Computed values

Compound, Symmetry, Case, Theory, Remark, Result
Ge4SSe3, Pm, -, PBE, -, mh* (harmonic average over directions) 0.578 m_e
LuO3Y, P3m1, -, PBE, -, mh* (harmonic average over directions) 0.894 m_e
GeO2Sn, P4mm, -, rev-vdW-DF2, -, mh* (harmonic average over directions) 1.186 m_e
MoAsF, R3m, +0.75% uniaxial strain along [1-100], rVV10, doubtful, mh* (harmonic average over directions) 1.894 m_e
Cl6InK3, Fm-3m, under 3 GPa pressure, LDA, doubtful, mh* (harmonic average over directions) 1.569 m_e
CaCd2Mg2O6Zn, Cm, -, PBEsol, doubtful, mh* (harmonic average over directions) 2.457 m_e
TiPBr, P3m1, -, PBE+D3(BJ), -, mh* (harmonic average over directions) 1.214 m_e; Hill shear modulus 26.31 GPa; isotropic Young's modulus in the Voigt–Reuss–Hill (VRH) scheme 63.63 GPa; C11 112.8 GPa; C12 22.69 GPa
KS, P-62m, -, PBE, -, mh* (harmonic average over directions) 1.950 m_e